Simulation summary

aqueous-phase ligand substitution step [HfCl3(OH)3]²⁻ + H⁺ + Cl⁻ ⇄ [HfCl4(OH)2]²⁻ + H2O / LC-ωPBE-D3(BJ)/SMD//B3LYP-D4 with no outer waters and a literature proton hydration energy (remark: not checked against measurements, and ωB97M-V/SMD's mean absolute error on binding constants is 8.1 log units) / log10(Keq) at T = 25 °C: 11.5